- C10H15N5O2 [P-1, triclinic]: r2SCAN + SOC hole-band spin splitting 0.00 meV, spin-splitting coefficient αVB 0.00 eV Å, spin-splitting energy ΔE (CB) 0.00 meV, coefficient α of the linear-in-k spin splitting in the conduction band 0.00 eV Å
- Tb3Cu4Si4 [Immm]: r²SCAN formation energy per atom -0.69 eV atom⁻¹
- SrPdWO6 [P312]: r²SCAN electric field gradient Vzz at Sr -3.63 ×10²¹ V/m², Sr quadrupolar asymmetry parameter ηQ 0.00, magnitude of the Sr quadrupole coupling constant 26.7 MHz, highest nuclear quadrupole resonance frequency of strontium 4.46 MHz, electric field gradient Vzz at W 12.3 ×10²¹ V/m², W quadrupolar asymmetry parameter ηQ 0.00
- LiPd4P2 [Cmmm, orthorhombic]: r²SCAN average Bader volume of Li 3.9 Å³, average Bader volume of Pd 17.9 Å³, average Bader volume of P 15.7 Å³
- SrCaPtAu [Amm2]: r²SCAN elastic constant C44 22.6 GPa, elastic constant C55 30.4 GPa, elastic constant C66 33.7 GPa
- SnSiO3 [R-3]: r2SCAN+rVV10 splitting of the top two valence bands 2.61 eV
- C22H36F8I2N2O2 [P-1]: r2SCAN+rVV10 energy above the convex hull 262 meV per atom, atomisation energy per atom 4.24 eV atom⁻¹, calculated density 1.86 g/cc, formation enthalpy with spin-orbit coupling -0.368 eV atom⁻¹
- YMgZn10 [Pmmm, orthorhombic]: r²SCAN C_abs/V of a small sphere in water (400–700 nm) 10 μm²/μm³, C_abs/V of a small sphere in water (700–1350 nm) 4.2 μm²/μm³
- YMg15 [P-6m2, hexagonal]: r²SCAN 4d-projected electron count per Y site in the occupied bands 3.2, Y 4d-band center vs. EF (occupied states) -1.13 eV
- La2PtGa3 [Pmm2, orthorhombic]: r²SCAN elastic constant C11 80.4 GPa, elastic constant C12 64.8 GPa, elastic constant C13 56.6 GPa, elastic constant C22 131 GPa, elastic constant C23 70.1 GPa, elastic constant C33 146 GPa
- CaNiIn2 [Cmcm, orthorhombic]: r²SCAN lightness (L*) 77, CIELAB a* (+ red, − green) -1, b* (CIELAB color) -3, CIELAB chroma C* 3
- LaAu5In [I-4m2, tetragonal]: r²SCAN unscreened intraband plasma energy 4.62 eV, lowest principal unscreened plasma frequency 4.47 eV, lowest plasmon excitation energy 10.89 eV, plasmonic FOM (−Re ε/Im ε) at 633 nm 0.22, opaque-surface solar absorptance α_sol 38 %, VLT (10 nm film) 24 %
- LaZn3Ge [Cmcm, orthorhombic]: r²SCAN PDOS(EF) of lanthanum 5d orbitals per eV per atom of La 0.62, PDOS(EF) of lanthanum 4f orbitals per eV per atom of La 0.097, PDOS(EF) of zinc 3d orbitals per eV per atom of Zn 0.008, PDOS(EF) of germanium 4s orbitals per eV per atom of Ge 0.022, PDOS(EF) of germanium 4p orbitals per eV per atom of Ge 0.22
- Y4GeAs2Se [P2/m, monoclinic]: r²SCAN free-carrier plasma frequency 1.96 eV, root mean square (RMS) electron velocity on the Fermi surface 5.55 ×10⁵ m/s, bulk resistivity × electron mean free path 75.1 ×10⁻¹⁶ Ω m², lowest plasma frequency ωp 1.73 eV, maximum Drude plasma frequency 2.11 eV, ρ0λ along the best axis 65.7 ×10⁻¹⁶ Ω m²
- Y2GaSn [Amm2, orthorhombic]: r²SCAN electric field gradient Vzz at Ga -5.19 ×10²¹ V/m², Ga quadrupolar asymmetry parameter ηQ 0.43, magnitude of the Ga quadrupole coupling constant 21.5 MHz, highest nuclear quadrupole resonance frequency of gallium 11.1 MHz, electric field gradient Vzz at Sn -9.60 ×10²¹ V/m², Sn quadrupolar asymmetry parameter ηQ 0.34
- MgRhPt2 [Cmmm, orthorhombic]: r²SCAN real part of the dielectric function at 633 nm -16, imaginary relative permittivity (2nk) at 633 nm 17